Relaxed structures from a DFT study of an ordered monolayer of the phosphonic acid C18H39O3P (R-PO(OH)2 → RPO3H* + ½ H2, R = octadecyl) on bare Ir(111)

They can include metastable forms, forms that only their symmetry keeps from distorting, and reference structures, such as a clean host or a free molecule. Many lattices were held, and may come from another functional. Learned potentials proposed many of the starting structures, and made any amorphous part.

A slab (18 C, 38 H, 12 Ir, 3 O and 1 P atoms), relaxed in rev-vdW-DF2 with the first 6 atoms held:
72
Lattice="-4.0664 -2.3477 0 0 -4.6954 0 0 0 54" pbc="T T F"
Ir -2.711 -3.13 1
Ir 0 -3.13 1
Ir -1.355 -0.783 1
Ir -1.355 -3.913 3.214
Ir -2.711 -1.565 3.214
Ir 0 -1.565 3.214
Ir -2.702 -4.692 5.435
Ir -4.06 -2.357 5.445
Ir -1.354 -2.347 5.427
Ir -1.357 -5.475 7.645
Ir -0.001 -3.125 7.579
Ir -2.712 -3.135 7.66
O -1.431 -5.493 9.79
O -2.573 -3.118 9.827
H -0.573 -4.122 10.237
O -3.929 -5.769 10.431
P -2.468 -1.727 10.444
H -0.969 -2.25 12.182
C -1.965 -1.775 12.177
H -1.812 -5.409 12.452
H -3.047 -3.503 12.937
H -3.903 -6.662 13.138
C -2.902 -2.436 13.189
H -1.334 -2.763 14.643
C -2.336 -2.29 14.604
H -2.161 -5.909 14.799
H -3.34 -3.946 15.593
H -0.149 -4.758 15.68
C -3.201 -2.855 15.73
H -1.579 -3.032 17.15
C -2.588 -2.576 17.103
H -2.424 -1.484 17.204
H -3.563 -4.159 18.227
H -0.361 -0.268 18.25
C -3.414 -3.063 18.294
C -2.761 -2.712 19.633
H -1.747 -3.159 19.672
H -2.606 -1.616 19.681
H -3.702 -4.257 20.83
H -0.505 -0.37 20.824
C -3.555 -3.159 20.86
H -1.859 -3.207 22.204
C -2.878 -2.769 22.175
H -2.731 -1.67 22.196
H -3.793 -4.296 23.41
C -3.647 -3.198 23.424
H -0.597 -0.41 23.402
H -1.933 -3.242 24.744
C -2.947 -2.797 24.723
H -2.792 -1.699 24.733
H -3.862 -4.308 25.977
C -3.706 -3.211 25.984
H -0.654 -0.415 25.968
H -1.982 -3.259 27.291
C -2.994 -2.808 27.275
H -2.833 -1.711 27.279
H -3.904 -4.309 28.544
C -3.746 -3.212 28.543
H -0.692 -0.414 28.53
H -2.014 -3.258 29.84
C -3.025 -2.803 29.828
H -2.86 -1.707 29.823
H -0.717 -5.093 31.091
H -3.935 -4.295 31.107
C -3.772 -3.199 31.101
H -2.039 -3.249 32.391
C -3.045 -2.788 32.382
H -2.873 -1.695 32.369
H -0.73 -5.053 33.683
H -3.951 -4.269 33.706
C -3.8 -3.177 33.653
H -3.255 -2.87 34.559

A slab (18 C, 38 H, 12 Ir, 3 O and 1 P atoms), relaxed in rev-vdW-DF2 with the first 6 atoms held:
72
Lattice="-4.0664 -2.3477 0 0 -4.6954 0 0 0 54" pbc="T T F"
Ir -2.711 -3.13 1
Ir 0 -3.13 1
Ir -1.355 -0.783 1
Ir -1.355 -3.913 3.214
Ir -2.711 -1.565 3.214
Ir 0 -1.565 3.214
Ir -2.708 -4.703 5.45
Ir -0.001 -4.695 5.437
Ir -1.354 -2.349 5.417
Ir -4.054 -5.48 7.625
Ir -1.352 -5.466 7.646
Ir -2.71 -3.142 7.601
O -0.102 -3.151 9.805
O -1.275 -0.835 9.883
O -2.659 -2.959 10.006
H -3.404 -2.265 10.045
P -1.231 -2.279 10.356
H -3.054 -4.652 12.217
C -1.141 -2.422 12.153
H -1.274 -3.503 12.336
H -2.021 -1.916 12.589
C -3.914 -4.293 12.81
H -3.864 -3.189 12.783
H -3.882 -5.905 14.239
C -3.824 -4.799 14.25
H -1.674 -4.71 14.46
H -0.651 -2.115 14.812
C -2.574 -4.385 15.015
H -2.518 -3.281 15.069
H -2.604 -6.075 16.358
C -2.542 -4.972 16.425
H -0.399 -4.903 16.704
H -3.452 -4.656 16.971
C -1.314 -4.593 17.244
H -1.256 -3.492 17.332
H -1.385 -1.625 18.54
C -1.323 -5.219 18.637
H -3.254 -2.824 18.981
H -2.246 -4.914 19.166
C -0.116 -0.169 19.499
H -0.052 -3.764 19.606
H -0.234 -1.913 20.771
C -0.169 -0.813 20.883
H -2.11 -3.128 21.289
H -1.106 -5.206 21.389
C -3.051 -2.819 21.782
H -2.985 -6.416 21.898
H -3.213 -4.571 23.038
C -3.149 -3.472 23.159
H -1.038 -3.456 23.639
H -0.035 -0.823 23.636
C -1.994 -3.14 24.098
H -1.922 -2.042 24.22
H -2.211 -4.892 25.346
C -2.148 -3.793 25.469
H -3.117 -3.489 25.908
H -0.058 -3.782 26.034
C -1.03 -3.461 26.453
H -0.96 -2.362 26.57
H -1.293 -5.205 27.702
C -1.24 -4.106 27.821
H -2.228 -3.802 28.217
H -3.239 -6.428 28.47
C -0.164 -3.766 28.85
H -0.104 -2.666 28.97
H -0.451 -0.817 30.082
C -0.42 -4.414 30.209
H -1.426 -4.127 30.563
H -2.434 -1.988 30.94
C -3.447 -6.399 31.266
H -3.438 -5.313 31.459
H -3.647 -2.21 32.223

A slab (18 C, 38 H, 12 Ir, 3 O and 1 P atoms), relaxed in rev-vdW-DF2 with the first 6 atoms held:
72
Lattice="-4.0664 -2.3477 0 0 -4.6954 0 0 0 54" pbc="T T F"
Ir -2.711 -3.13 1
Ir 0 -3.13 1
Ir -1.355 -0.783 1
Ir -1.355 -3.913 3.214
Ir -2.711 -1.565 3.214
Ir 0 -1.565 3.214
Ir -2.713 -4.694 5.437
Ir -1.351 -2.361 5.446
Ir -4.063 -2.35 5.42
Ir -4.059 -5.467 7.647
Ir -2.698 -3.134 7.646
Ir -1.35 -0.789 7.58
O -3.941 -5.488 9.785
O -2.781 -3.111 9.823
H -1.941 -4.5 10.209
P -3.84 -6.871 10.422
O -1.223 -5.205 10.362
C -3.446 -6.65 12.165
H -2.505 -6.076 12.174
H -2.545 -3.895 12.486
H -0.167 -3.66 12.598
C -3.282 -3.238 12.979
H -0.167 -1.452 13
C -2.82 -2.927 14.402
H -1.886 -2.334 14.35
H -1.837 -4.814 14.784
H -3.563 -2.27 14.894
C -2.576 -4.153 15.275
H -3.509 -4.745 15.353
H -1.161 -3.174 16.578
C -2.083 -3.781 16.671
H -1.063 -0.944 17.104
H -2.826 -3.118 17.155
C -1.804 -4.97 17.583
H -2.726 -5.573 17.696
H -0.38 -3.943 18.841
C -1.301 -4.546 18.96
H -2.042 -3.865 19.423
H -0.262 -1.679 19.477
C -1.023 -1.006 19.916
H -1.939 -1.618 20.027
H -3.706 -2.273 21.179
C -0.561 -0.531 21.292
H -1.319 -4.536 21.708
H -3.596 -4.685 21.901
C -0.305 -1.652 22.296
H -1.222 -2.263 22.404
H -3.027 -2.866 23.554
C -3.947 -3.474 23.665
H -0.653 -0.427 24.04
H -2.919 -5.253 24.357
C -3.707 -4.56 24.711
H -0.556 -2.826 24.819
H -2.398 -3.376 25.962
C -3.318 -3.984 26.071
H -0.037 -0.929 26.402
H -2.296 -5.728 26.858
C -3.102 -5.032 27.162
H -4.015 -5.653 27.259
H -1.849 -3.796 28.419
C -2.766 -4.41 28.516
H -3.57 -3.701 28.797
H -1.767 -1.437 29.372
C -2.578 -5.427 29.64
H -3.493 -6.043 29.734
H -1.335 -4.181 30.889
C -2.263 -4.774 30.986
H -3.059 -4.045 31.229
H -1.326 -1.817 31.918
C -2.116 -5.774 32.132
H -3.053 -6.333 32.297
H -1.858 -5.268 33.076

A slab (36 C, 76 H, 28 Ir, 6 O and 2 P atoms), relaxed in rev-vdW-DF2 with the first 14 atoms held:
148
Lattice="-9.4882 -2.3477 0 0 -4.6954 0 0 0 54" pbc="T T F"
Ir -6.777 -5.478 1
Ir -4.066 -5.478 1
Ir -8.133 -3.13 1
Ir -5.422 -3.13 1
Ir -2.711 -3.13 1
Ir 0 -3.13 1
Ir -1.355 -0.783 1
Ir -8.133 -6.261 3.214
Ir -6.777 -3.913 3.214
Ir -4.066 -3.913 3.214
Ir -1.355 -3.913 3.214
Ir -5.422 -1.565 3.214
Ir -2.711 -1.565 3.214
Ir 0 -1.565 3.214
Ir -8.137 -4.702 5.419
Ir -5.416 -4.695 5.426
Ir -2.711 -4.7 5.443
Ir -0.01 -4.694 5.427
Ir -6.775 -2.347 5.41
Ir -4.071 -2.342 5.448
Ir -1.349 -2.338 5.453
Ir -6.807 -5.481 7.594
Ir -8.129 -3.134 7.568
Ir -5.431 -3.126 7.619
Ir -2.709 -3.122 7.586
Ir -9.482 -5.474 7.659
Ir -4.048 -5.483 7.657
Ir -1.366 -0.781 7.689
O -9.371 -5.553 9.839
O -4.085 -5.356 9.837
O -5.597 -3.242 9.773
O -1.4 -0.601 9.891
O -6.623 -5.574 10.029
H -6.37 -1.871 10.061
P -5.333 -4.65 10.337
H -8.707 -4.136 10.267
P -0.218 -4.557 10.503
O -8.426 -3.181 10.491
H -4.089 -2.668 11.873
C -5.336 -4.431 12.112
C -0.454 -4.171 12.265
H -6.318 -3.976 12.339
H -1.286 -3.448 12.317
H -8.394 -5.011 12.386
H -3.249 -4.081 12.508
H -5.308 -5.414 12.611
C -4.197 -3.522 12.57
H -7.84 -6.63 12.822
H -0.78 -0.402 12.775
C -8.685 -5.925 12.933
H -3.227 -1.226 13.761
C -4.421 -3.013 13.988
H -5.394 -2.485 14.041
C -8.879 -5.576 14.417
H -7.542 -3.881 14.42
H -2.343 -2.618 14.385
H -0.299 -2.607 14.527
C -3.31 -2.085 14.455
H -4.511 -3.868 14.685
H -6.764 -5.397 14.887
H -9.066 -6.498 15.002
C -7.693 -4.805 15.012
H -2.35 -4.463 15.645
C -3.5 -1.584 15.878
H -4.478 -5.766 15.967
H -1.411 -1.156 16.192
C -2.385 -0.645 16.319
H -6.648 -2.63 16.377
C -7.856 -4.421 16.488
H -8.815 -3.883 16.621
H -3.554 -2.446 16.57
H -5.752 -4.066 16.874
C -6.716 -3.538 17.008
H -7.936 -5.335 17.107
H -1.383 -3.052 17.527
C -2.522 -4.876 17.761
H -3.499 -4.372 17.897
H -0.426 -4.444 18.035
C -1.4 -3.939 18.189
H -5.699 -5.99 18.299
H -2.546 -1.06 18.433
C -6.855 -3.117 18.475
H -7.828 -2.609 18.622
H -4.754 -2.698 18.797
C -5.729 -2.192 18.947
H -6.889 -4.017 19.118
H -0.379 -1.666 19.415
C -1.513 -3.493 19.641
H -2.49 -2.995 19.797
H -8.903 -5.406 19.906
C -0.389 -2.558 20.07
H -4.707 -4.619 20.203
H -1.526 -4.382 20.3
C -5.844 -1.755 20.41
H -6.82 -5.949 20.569
H -3.743 -1.315 20.696
C -4.72 -5.513 20.856
H -5.86 -2.648 21.063
H -8.848 -2.643 21.315
C -0.499 -2.123 21.527
H -1.475 -1.624 21.687
H -7.888 -4.041 21.802
C -8.862 -3.539 21.965
H -3.686 -3.241 22.105
H -0.513 -3.017 22.179
C -4.823 -5.073 22.318
H -5.798 -4.573 22.483
H -2.721 -4.634 22.594
C -3.697 -4.135 22.757
H -4.834 -1.271 22.972
H -7.825 -5.982 23.227
C -8.975 -3.111 23.425
H -0.462 -0.262 23.584
H -6.876 -2.69 23.718
C -7.849 -2.185 23.875
H -2.65 -1.872 24.022
H -8.995 -4.008 24.072
C -3.801 -3.699 24.219
H -4.774 -3.194 24.381
H -1.698 -3.275 24.512
C -2.672 -2.771 24.669
H -3.82 -4.594 24.869
H -6.804 -4.64 25.159
C -7.972 -6.455 25.335
H -8.944 -5.945 25.485
H -5.872 -6.052 25.656
C -6.843 -5.539 25.803
H -8.008 -2.659 25.979
H -1.612 -0.532 25.972
C -2.789 -2.345 26.133
H -3.756 -1.828 26.287
H -0.685 -1.952 26.454
C -1.654 -1.438 26.607
H -2.828 -3.246 26.774
H -5.752 -3.312 27.097
C -6.976 -5.112 27.265
H -7.941 -4.589 27.399
H -4.868 -4.742 27.664
C -5.832 -4.212 27.728
H -7.029 -6.01 27.906
H -0.526 -3.939 27.933
C -1.78 -1.025 28.074
H -2.735 -5.181 28.219
H -9.152 -3.039 28.492
C -0.622 -4.846 28.553
H -1.849 -1.932 28.703
H -5.964 -3.884 28.771
H -0.758 -4.527 29.599

A slab (36 C, 76 H, 28 Ir, 6 O and 2 P atoms), relaxed in rev-vdW-DF2 with the first 14 atoms held:
148
Lattice="-9.4882 -2.3477 0 0 -4.6954 0 0 0 54" pbc="T T F"
Ir -6.777 -5.478 1
Ir -4.066 -5.478 1
Ir -8.133 -3.13 1
Ir -5.422 -3.13 1
Ir -2.711 -3.13 1
Ir 0 -3.13 1
Ir -1.355 -0.783 1
Ir -8.133 -6.261 3.214
Ir -6.777 -3.913 3.214
Ir -4.066 -3.913 3.214
Ir -1.355 -3.913 3.214
Ir -5.422 -1.565 3.214
Ir -2.711 -1.565 3.214
Ir 0 -1.565 3.214
Ir -8.141 -4.696 5.44
Ir -5.424 -4.68 5.419
Ir -2.706 -4.685 5.425
Ir -4.068 -2.354 5.444
Ir -9.477 -2.349 5.446
Ir -6.777 -2.347 5.428
Ir -1.355 -2.347 5.427
Ir -9.476 -5.498 7.64
Ir -6.755 -5.477 7.579
Ir -4.074 -5.473 7.586
Ir -2.731 -3.135 7.647
Ir -1.377 -0.78 7.59
Ir -8.129 -3.15 7.656
Ir -5.419 -3.133 7.679
O -0.07 -3.274 9.807
O -5.49 -3.037 9.824
O -2.669 -3.037 9.758
O -8.066 -3.301 9.879
H -0.159 -0.823 10.196
H -7.955 -5.573 10.317
O -1.151 -1.046 10.3
P -1.349 -2.636 10.398
P -6.795 -2.712 10.541
O -7.04 -5.831 10.66
H -2.817 -4.728 11.826
C -1.46 -3.07 12.146
H -5.935 -4.152 12.217
C -6.6 -3.276 12.262
H -8.379 -4.464 12.44
H -0.553 -3.658 12.375
H -3.607 -3.259 12.382
C -2.704 -3.879 12.519
H -1.4 -2.142 12.74
H -6.061 -2.464 12.786
C -7.897 -3.644 12.996
H -8.606 -2.794 12.982
H -3.798 -1.45 13.71
C -2.59 -4.37 13.957
H -1.633 -4.919 14.075
H -4.692 -4.733 14.284
C -3.734 -5.274 14.392
C -7.662 -4.094 14.449
H -9.11 -5.694 14.482
H -6.808 -4.799 14.468
H -2.52 -3.507 14.647
H -0.278 -1.791 14.998
C -8.874 -4.792 15.078
H -7.357 -3.227 15.066
H -4.733 -2.874 15.628
C -3.577 -1.056 15.831
H -2.603 -1.571 15.943
H -5.669 -1.471 16.154
C -4.696 -1.984 16.285
H -0.443 -4.628 16.432
C -8.687 -5.21 16.541
H -3.528 -4.875 16.505
H -7.74 -5.776 16.642
H -1.306 -3.177 16.942
C -0.351 -3.725 17.067
H -8.57 -4.311 17.176
H -5.708 -4.242 17.555
C -4.55 -2.423 17.737
H -3.575 -2.933 17.871
H -6.645 -2.833 18.055
C -5.673 -3.343 18.201
H -4.51 -1.53 18.391
H -1.383 -1.271 18.366
C -0.207 -4.154 18.53
H -8.729 -2.33 18.666
H -2.312 -4.551 18.862
C -1.342 -0.37 19.009
H -0.154 -3.257 19.177
H -6.699 -5.583 19.49
C -5.537 -3.765 19.66
H -4.564 -4.274 19.806
H -7.636 -4.168 19.976
C -6.664 -4.679 20.129
H -5.5 -2.864 20.303
H -2.379 -2.619 20.304
C -1.217 -0.797 20.474
H -0.246 -1.308 20.627
H -3.32 -1.208 20.79
C -2.347 -1.717 20.944
H -1.183 -4.593 21.119
H -7.699 -2.212 21.432
C -6.533 -5.091 21.593
H -5.561 -5.6 21.743
H -8.632 -5.491 21.917
C -7.661 -6.002 22.069
H -6.495 -4.185 22.229
H -3.392 -3.957 22.252
C -2.226 -2.136 22.412
H -1.256 -2.647 22.568
H -4.329 -2.542 22.734
C -3.357 -3.051 22.887
H -2.191 -1.233 23.051
H -8.695 -3.53 23.382
C -7.525 -6.41 23.534
H -6.552 -2.224 23.681
H -0.135 -4.46 23.876
C -8.651 -2.625 24.019
H -7.484 -5.503 24.167
H -4.403 -5.278 24.212
C -3.228 -3.461 24.356
H -2.258 -3.973 24.51
H -5.329 -3.858 24.701
C -4.358 -4.37 24.845
H -3.188 -2.554 24.989
H -0.201 -2.493 25.341
C -8.503 -3.034 25.483
H -7.532 -3.549 25.62
H -1.111 -1.07 25.851
C -0.141 -1.59 25.98
H -8.45 -2.128 26.116
H -5.416 -1.881 26.191
C -4.215 -4.776 26.313
H -3.248 -5.299 26.454
H -6.313 -5.143 26.694
C -5.347 -5.669 26.822
H -4.156 -3.867 26.941
H -1.219 -3.806 27.302
C -9.47 -4.36 27.441
H -8.506 -4.889 27.559
C -1.122 -2.904 27.929
H -2.085 -2.368 27.883
H -9.4 -3.46 28.078
H -6.468 -3.146 28.176
C -5.184 -1.384 28.287
H -4.231 -1.931 28.406
H -7.289 -6.387 28.782
C -6.336 -2.247 28.801
H -5.091 -5.171 28.911
H -0.972 -3.23 28.97
H -6.165 -2.579 29.836

A slab (36 C, 76 H, 28 Ir, 6 O and 2 P atoms), relaxed in rev-vdW-DF2 with the first 14 atoms held:
148
Lattice="-9.4882 -2.3477 0 0 -4.6954 0 0 0 54" pbc="T T F"
Ir -6.777 -5.478 1
Ir -4.066 -5.478 1
Ir -8.133 -3.13 1
Ir -5.422 -3.13 1
Ir -2.711 -3.13 1
Ir 0 -3.13 1
Ir -1.355 -0.783 1
Ir -8.133 -6.261 3.214
Ir -6.777 -3.913 3.214
Ir -4.066 -3.913 3.214
Ir -1.355 -3.913 3.214
Ir -5.422 -1.565 3.214
Ir -2.711 -1.565 3.214
Ir 0 -1.565 3.214
Ir -8.129 -4.699 5.399
Ir -0.016 -4.699 5.41
Ir -6.769 -2.342 5.414
Ir -1.371 -2.346 5.45
Ir -5.413 -4.707 5.456
Ir -2.714 -4.692 5.458
Ir -4.057 -2.344 5.464
Ir -9.46 -5.482 7.575
Ir -8.13 -3.129 7.576
Ir -5.452 -3.126 7.596
Ir -1.296 -0.797 7.646
Ir -6.805 -5.473 7.665
Ir -4.098 -5.487 7.663
Ir -2.7 -3.124 7.663
O -3.939 -5.461 9.747
O -2.635 -3.256 9.781
O -1.319 -0.751 9.777
O -7.051 -5.478 9.92
P -2.65 -4.739 10.225
H -6.604 -2.179 10.29
H -9.364 -3.574 10.492
O -6.232 -3.116 10.518
P -7.175 -4.305 10.898
O -8.641 -3.805 11.173
C -2.691 -4.881 12.019
H -5.744 -5.573 12.247
H -0.69 -3.993 12.153
H -2.671 -1.279 12.185
H -3.68 -4.525 12.348
C -6.588 -4.903 12.496
C -1.562 -4.187 12.803
H -7.385 -5.536 12.925
H -5.389 -3.173 12.981
H -1.914 -3.197 13.145
C -6.119 -3.83 13.489
H -0.587 -1.224 13.63
H -6.965 -3.184 13.788
C -1.121 -0.331 14.005
H -8.881 -6.146 14.447
H -4.758 -5.241 14.396
H -2.015 -0.707 14.542
C -5.468 -4.458 14.726
C -0.234 -4.272 14.993
H -3.961 -2.931 15.009
H -6.239 -4.984 15.322
H -0.807 -3.437 15.439
C -4.717 -3.466 15.619
H -8.531 -3.607 15.657
H -5.413 -2.691 15.996
C -9.161 -2.812 16.105
H -3.349 -4.945 16.402
H -7.561 -6.149 16.612
H -0.507 -0.992 16.611
C -4.019 -4.155 16.795
C -8.348 -6.728 17.136
H -2.472 -2.664 17.081
H -4.776 -4.683 17.409
H -8.998 -5.974 17.622
H -7.045 -3.661 17.721
C -3.21 -3.218 17.695
H -3.879 -2.451 18.133
C -7.688 -2.901 18.206
H -1.808 -4.721 18.367
H -6.107 -6.186 18.625
C -2.479 -3.963 18.815
H -8.464 -3.47 18.757
H -0.936 -2.479 19.149
C -6.856 -2.08 19.191
H -3.217 -4.534 19.415
H -7.507 -6.029 19.688
C -1.667 -3.061 19.747
H -5.487 -3.66 19.758
H -2.335 -2.313 20.216
C -6.137 -2.912 20.252
H -0.262 -4.59 20.36
H -4.567 -1.471 20.615
C -0.924 -3.839 20.835
H -6.879 -3.494 20.833
H -8.854 -4.723 21.176
C -5.3 -2.058 21.205
H -1.655 -4.42 21.432
H -5.952 -6.007 21.699
H -3.905 -3.614 21.776
C -0.097 -2.958 21.772
C -4.556 -2.865 22.268
H -0.754 -2.209 22.255
H -8.189 -2.158 22.362
H -2.991 -1.41 22.602
C -8.84 -6.099 22.847
H -5.285 -3.449 22.865
H -7.266 -4.649 23.182
C -3.717 -1.994 23.202
H -0.082 -4.329 23.448
H -4.369 -1.246 23.693
C -7.996 -5.229 23.781
H -2.311 -3.538 23.779
H -8.644 -4.478 24.273
C -2.964 -2.789 24.268
H -6.608 -2.094 24.353
H -1.402 -1.327 24.593
C -7.251 -6.035 24.846
H -3.689 -3.372 24.871
H -5.664 -4.602 25.189
C -2.126 -1.91 25.196
H -7.983 -6.613 25.445
H -2.78 -1.161 25.684
C -6.401 -5.177 25.784
H -0.719 -3.449 25.78
H -7.043 -4.422 26.276
C -1.374 -2.7 26.266
H -5.025 -2.053 26.353
H -9.293 -3.594 26.596
C -5.668 -5.995 26.847
H -2.1 -3.283 26.867
H -4.083 -4.566 27.218
C -0.541 -1.819 27.196
H -6.409 -1.878 27.435
H -1.195 -1.062 27.668
H -8.642 -5.708 27.806
C -4.823 -5.151 27.801
C -9.294 -4.952 28.282
H -5.468 -4.405 28.302
H -3.445 -2.026 28.353
H -7.726 -3.478 28.637
H -0.543 -3.174 28.878
C -4.093 -1.285 28.857
C -8.467 -4.062 29.208
H -2.513 -4.532 29.267
H -4.834 -1.873 29.431
H -9.109 -3.344 29.744
C -3.259 -5.132 29.815
H -7.92 -4.654 29.959
H -3.894 -4.429 30.379
H -2.716 -1.06 30.543

A slab (36 C, 76 H, 28 Ir, 6 O and 2 P atoms), relaxed in rev-vdW-DF2 with the first 14 atoms held:
148
Lattice="-9.4882 -2.3477 0 0 -4.6954 0 0 0 54" pbc="T T F"
Ir -6.777 -5.478 1
Ir -4.066 -5.478 1
Ir -8.133 -3.13 1
Ir -5.422 -3.13 1
Ir -2.711 -3.13 1
Ir 0 -3.13 1
Ir -1.355 -0.783 1
Ir -8.133 -6.261 3.214
Ir -6.777 -3.913 3.214
Ir -4.066 -3.913 3.214
Ir -1.355 -3.913 3.214
Ir -5.422 -1.565 3.214
Ir -2.711 -1.565 3.214
Ir 0 -1.565 3.214
Ir -8.12 -4.694 5.425
Ir -2.726 -4.696 5.406
Ir -1.356 -2.351 5.396
Ir -9.477 -2.346 5.405
Ir -4.078 -2.348 5.432
Ir -5.421 -4.69 5.489
Ir -6.772 -2.341 5.483
Ir -8.165 -3.119 7.613
Ir -2.678 -3.132 7.596
Ir -0.047 -3.129 7.589
Ir -1.365 -0.784 7.559
Ir -6.775 -5.47 7.666
Ir -4.033 -5.472 7.655
Ir -5.416 -3.121 7.683
O -6.859 -5.326 9.849
O -8.398 -3.213 9.762
O -3.811 -5.604 9.884
O -5.366 -2.99 9.877
H -9.098 -6.529 10.021
O -9.391 -5.547 10.024
H -3.118 -4.22 10.165
O -2.838 -3.236 10.204
P -8.105 -4.611 10.336
P -4.13 -2.305 10.445
H -0.08 -0.385 11.919
C -8.154 -4.374 12.115
C -4.172 -2.176 12.261
H -5.359 -5.072 12.36
H -7.252 -3.796 12.379
H -0.817 -1.922 12.366
C -9.423 -3.629 12.548
H -3.188 -1.739 12.518
H -8.079 -5.355 12.614
H -4.165 -3.208 12.658
H -6.264 -1.849 12.688
C -5.299 -1.348 12.883
H -1.088 -3.775 13.733
C -9.359 -3.194 14.007
H -8.412 -2.645 14.179
H -1.99 -0.499 14.273
C -5.115 -5.821 14.394
C -1.037 -4.648 14.414
H -6.321 -4.03 14.476
H -4.146 -5.313 14.566
H -9.315 -4.078 14.67
H -7.203 -5.502 14.881
H -5.038 -2.103 14.909
C -6.234 -4.986 15.027
H -2.064 -2.348 15.625
C -0.926 -4.176 15.859
H -9.438 -6.019 16.003
H -3.023 -3.74 16.135
C -2.048 -3.237 16.285
C -6.058 -4.671 16.518
H -7.239 -2.86 16.452
H -0.906 -0.358 16.532
H -5.087 -4.163 16.675
H -8.155 -4.294 16.912
H -6.004 -5.611 17.099
C -7.184 -3.783 17.062
H -3.052 -0.962 17.549
C -1.921 -2.797 17.74
H -0.942 -2.299 17.888
H -4.016 -2.359 18.032
C -3.038 -1.864 18.192
H -8.201 -6.263 18.382
H -1.901 -3.691 18.394
C -7.048 -3.394 18.538
H -6.076 -2.889 18.698
H -9.151 -2.975 18.857
C -8.176 -2.474 19.018
H -7.019 -4.306 19.164
H -4.054 -4.313 19.479
C -2.913 -1.449 19.655
H -1.935 -0.953 19.813
H -5.009 -5.717 19.956
C -4.034 -5.218 20.117
H -9.208 -4.923 20.302
H -2.894 -2.352 20.294
C -8.062 -2.058 20.487
H -7.089 -6.252 20.654
H -0.677 -3.976 20.783
C -9.19 -5.824 20.945
H -8.045 -2.961 21.127
H -5.054 -2.98 21.408
C -3.909 -4.808 21.582
H -2.932 -4.309 21.74
H -6.006 -4.384 21.891
C -5.03 -3.883 22.048
H -0.729 -1.218 22.227
H -3.886 -1.018 22.219
C -9.079 -5.4 22.412
H -8.105 -4.899 22.576
H -1.693 -2.615 22.707
C -0.715 -2.12 22.869
H -9.062 -6.3 23.057
H -6.05 -1.64 23.342
C -4.902 -3.468 23.512
H -3.925 -2.967 23.665
H -6.999 -3.046 23.826
C -6.024 -2.544 23.981
H -1.755 -4.572 24.166
H -4.875 -4.371 24.152
C -0.598 -1.701 24.336
H -9.114 -3.543 24.495
H -2.699 -1.285 24.654
C -1.725 -0.779 24.806
H -0.571 -2.604 24.975
H -7.063 -5.013 25.286
C -5.89 -2.131 25.445
H -4.917 -1.623 25.593
H -7.987 -6.43 25.786
C -7.017 -5.916 25.927
H -2.786 -3.256 26.122
H -5.85 -3.036 26.081
C -1.594 -5.059 26.272
H -0.627 -4.54 26.42
H -3.695 -4.682 26.623
C -2.729 -4.159 26.76
H -1.546 -1.268 26.907
H -8.115 -3.703 27.238
C -6.873 -5.492 27.389
H -5.911 -4.962 27.517
H -8.98 -5.143 27.814
C -8.02 -4.604 27.867
H -6.808 -1.697 28.027
H -3.872 -1.98 28.082
C -2.586 -3.738 28.225
H -1.637 -3.186 28.353
H -4.7 -3.433 28.681
C -3.749 -2.875 28.714
H -2.498 -4.641 28.857
H -7.879 -4.276 28.909
H -3.597 -2.537 29.75

A slab (18 C, 38 H, 16 Ir, 3 O and 1 P atoms), relaxed in rev-vdW-DF2 with the first 8 atoms held:
76
Lattice="-5.4218 0 0 0 -4.6954 0 0 0 54" pbc="T T F"
Ir -2.711 -3.13 1
Ir 0 -3.13 1
Ir -4.066 -0.783 1
Ir -1.355 -0.783 1
Ir -4.066 -3.913 3.214
Ir -1.355 -3.913 3.214
Ir -2.711 -1.565 3.214
Ir 0 -1.565 3.214
Ir -2.704 -4.691 5.437
Ir -0.006 -4.694 5.416
Ir -4.061 -2.347 5.419
Ir -1.367 -2.338 5.456
Ir -5.405 -3.125 7.581
Ir -4.078 -0.786 7.586
Ir -2.723 -3.125 7.656
Ir -1.328 -0.779 7.656
O -2.805 -3.234 9.829
O -1.186 -0.578 9.793
H -3.36 -1.803 10.365
P -2.348 -4.56 10.487
O -3.6 -0.846 10.61
H -0.596 -2.475 11.599
H -5.173 -3.937 12.126
C -1.901 -4.132 12.174
C -0.625 -3.296 12.34
H -2.776 -3.584 12.568
H -1.833 -0.376 12.75
H -4.357 -1.351 13.33
C -0.554 -2.729 13.762
H -1.378 -2.002 13.9
C -4.649 -2.065 14.126
H -3.856 -2.837 14.157
H -0.759 -3.539 14.489
H -2.899 -0.186 15.126
H -5.417 -0.515 15.428
C -4.691 -1.349 15.477
C -3.331 -0.816 15.929
H -2.631 -1.665 16.059
H -5.085 -2.041 16.247
H -1.53 -3.645 16.893
H -4.054 -3.825 17.076
C -3.391 -0.004 17.222
C -2.02 -4.223 17.702
H -1.368 -0.405 17.882
H -3.868 -0.611 18.017
H -0.197 -2.346 18.648
H -2.718 -2.479 18.778
C -2.08 -3.365 18.965
C -0.707 -2.908 19.456
H -0.071 -3.794 19.652
H -2.587 -3.933 19.771
H -4.301 -1.027 20.402
H -1.4 -1.151 20.515
C -0.768 -2.039 20.712
C -4.817 -1.587 21.208
H -4.186 -2.475 21.406
H -1.283 -2.598 21.519
H -2.992 -4.398 22.171
H -0.089 -4.525 22.267
C -4.882 -0.719 22.465
C -3.51 -0.271 22.97
H -2.879 -1.16 23.161
H -5.401 -1.279 23.267
H -4.214 -3.223 24.044
H -1.7 -3.073 23.963
C -3.581 -4.111 24.235
C -2.213 -3.663 24.749
H -1.575 -4.551 24.921
H -4.1 -4.682 25.03
H -0.384 -1.795 25.782
H -2.923 -1.948 25.859
C -2.287 -2.836 26.033
C -0.914 -2.396 26.541
H -2.8 -3.427 26.815
H -0.278 -3.267 26.77
H -0.993 -1.786 27.455
